Simulation summary

Within harmonic transition-state theory on rev-vdW-DF2, SiH3SiH2* dissociation to SiH3* and SiH2* on the mixed Ni/Si termination of NiSi(010) (b < a < c setting) (remark: this method missed its lab check on barriers; a pose with a barely broken bond is lower; further bonds break past the saddle) is found to have a log10 of the backward rate constant in s⁻¹ (300 °C, per site at unit coverages) of 6.2.

Within RPBE on rescaled r²SCAN geometries, a free-standing (0001) slab, 1.86 nm thick, of Ti (titanium) in No. 194 (8 atomic layers) (remark: functionals differ widely on its moments) is found to have a density of states at the Fermi level of 1.11 states/(eV atom).

An O atom (bonded to 2 In and 2 Zn; 3.59 Å from the defect) at an O vacancy holding one H (charge +1; as H on metal; the missing O was bonded to 3 In and 1 Zn; nearest metals Zn at 1.8 Å, In at 2.2 Å, In at 2.3 Å, In at 2.8 Å and In at 2.9 Å) in a-In-Zn-O (cation ratio In:Zn = 1:1) was studied in r2SCAN (remark: not checked against measurements; a learned potential made the glass; without the cell's charged background, about 0.2 eV higher per unit of positive charge; with the core hole its sign may differ), where its initial-state O 1s binding-energy shift (relative to its element's mean in the defect-free film) equals 0.36 eV and its initial-state O 1s binding-energy shift (relative to the same atom without the defect) equals 0.03 eV.

Within PW6B95-D3(BJ)//ωB97X-D3(BJ), the reaction CuI(g) + Si2Cl6(g) → Cu(SiCl3)(g) + SiCl3I(g) (remark: not checked against measurements) is found to have a reaction enthalpy at 298 K of 21.8 kJ/mol.

Within r2SCAN, an O atom (bonded to 1 In and 3 Zn; 3.01 Å from the defect) at an O vacancy (charge 0; the missing O was bonded to 2 In and 2 Zn; nearest metals In at 1.5 Å, Zn at 2.0 Å, In at 2.5 Å, Zn at 2.5 Å and Zn at 3.3 Å) in a-In-Zn-O (cation ratio In:Zn = 1:5) (remark: not checked against measurements; a learned potential made the glass; includes a lasting rearrangement of the glass; with the core hole its sign may differ) is found to have an initial-state O 1s binding-energy shift (relative to its element's mean in the defect-free film) of 0.58 eV and an initial-state O 1s binding-energy shift (relative to the same atom without the defect) of 0.29 eV.

Within r²SCAN on HSE06 geometries, a defect pair of an oxygen vacancy and niobium substituting for hafnium (V(O)–Nb(Hf)) in monoclinic hafnium(IV) oxide (charge +2, spin 1/2, on the O site with 3 Hf at a mean 2.08 Å, about C1 symmetry, nucleus: Hf with 6 O at 2.02 to 2.21 Å, 3.47 Å from the atom with the most spin) is found to have a net spin on the atom (in its Voronoi cell) of 0.125 electrons.

An O atom (bonded to 3 Ga; 2.65 Å from the defect) at an O vacancy holding one H (charge +1; as H on metal; the missing O was bonded to 2 Ga and 1 Zn; nearest metals Ga at 2.0 Å, Ga at 2.0 Å, Zn at 2.6 Å, Ga at 3.1 Å and Ga at 3.3 Å) in a-Ga-Zn-O (cation ratio Ga:Zn = 5:1) was studied in HSE06 on r²SCAN geometries (remark: such values missed their lab check; a learned potential made the glass), where its quadrupole coupling C_Q of ¹⁷O equals 6.41 MHz.

Within a mean-field microkinetic model on RPBE//rev-vdW-DF2 (worse than guessing on published processes), thermal ALD of MoSi2 on Mo/Si-terminated tetragonal MoSi2(110) from MoCl5, then SiHCl3, then H2 (doses: 10 Pa for 2 s then 100 Pa for 10 s then 100 Pa for 10 s, with 5 s purges) (remark: this model missed its lab check; some by-products' volatility is assumed; etching; that may be false, as this functional puts deposition too far uphill; the amount may depend on the film's assumed reach; etching may be this functional's error) is found to have a net Mo growth per cycle (400 °C) of -0.86 atoms/nm² and a net Si growth per cycle (400 °C) of -1.7 atoms/nm².

the (11-20) 180° domain wall in R3c LiNbO3 (the Y wall, at -3% biaxial strain across the polar axis) was studied in r²SCAN+rVV10, where its wall width 2ξ of a tanh profile equals 2.5 Å.

Platinum substituting for zirconium (Pt(Zr)) in Pb2ZrTiO6 (lead zirconate titanate 50/50) in No. 160 (with the pure elements as reservoirs) was studied in rev-vdW-DF2 with HSE06 band edges (remark: not checked against measurements), where its formation energy with Fermi level in mid gap equals 8.98 eV and its most stable charge with Fermi level in mid gap equals 0.00 e.

An O atom (bonded to 1 In, 1 Ga and 2 Zn; 3.38 Å from the defect) at an O vacancy (charge +2; the missing O was bonded to 2 In and 1 Zn; nearest metals In at 2.3 Å, Zn at 2.6 Å, Zn at 2.8 Å, In at 2.9 Å and Zn at 3.2 Å) in amorphous 2:1:2 indium-gallium-zinc oxide was studied in LAK on r²SCAN geometries (remark: such values missed their lab check; a learned potential made the glass), where its quadrupole coupling C_Q of ¹⁷O equals 2.12 MHz.

An F atom (in C5H2F6O2; bonded to C; F-C 1.34 Å; one of 3 alike) of reacted hexafluoroacetylacetone (enol) (inserted into a surface Si-Si bond) on F/Si(100)-(2×1) (1 ML, one F per dimer atom) (coverage 0.85 per nm²) was studied in HSE06 ΔSCF on r²SCAN+rVV10 geometries (remark: not checked against measurements; other products may be lower), where its core-level F 1s binding-energy shift (relative to F bonded to C in gaseous Hhfac, F-C 1.35 Å) equals -1.35 eV.

Within LDA on rescaled PBEsol geometries, the solute Co on the (111) surface of Pt in Fm-3m (unreconstructed, with the B step (close-packed, with a triangular microfacet), on the vicinal (332) surface with terraces 12.8 Å wide, one Co per 8.3 Å of step, with Co attached to the step as an adatom) is found to have a magnetic moment of Co of 2.0 μB.

Within r²SCAN+rVV10 on rescaled rev-vdW-DF2 geometries, a layer of atomic N on the ferromagnetic Co(0001) surface (4.2 N atoms/nm²) (remark: the same calculation in rev-vdW-DF2 missed its lab check on pure metals) is found to have a mean adsorption energy per N atom (N taken from gaseous NH3 minus 3/2 H2, negative if exothermic) of 0.87 eV.

The band of the twist of SiH2 bonded to N and O (mixed with the C-C stretch of CH3 bonded to C; one mode per cell) at the reacting site before the step O-H* + O-SiH2(NHtBu)* → (O)2SiH2* + tBuNH2 (earlier: SiH2(NHtBu)2 binds at O-H and loses NHtBu as tBuNH2) on amorphous InGaZnO4 surface with 6.9 OH groups per nm² (1.2 nm² cell) was studied in PBEsol (remark: such values missed their lab check in r2SCAN+rVV10; one small patch, and a learned potential made the glass), where its harmonic wavenumber equals 781 cm-1.

Within harmonic transition-state theory on optB88-vdW//rev-vdW-DF2, HCOOH* → HCOO* + H* on Mo(321) precovered with 3.6 N(CH3)2/nm² (1.11 nm² cell) (remark: the same calculation in rev-vdW-DF2 missed its lab check on clean surfaces' barriers; any barrier to entering the layer is left out) is found to have a log10 of the reaction probability per collision from the gas (300 °C, if the layer doesn't block it) of 0.0.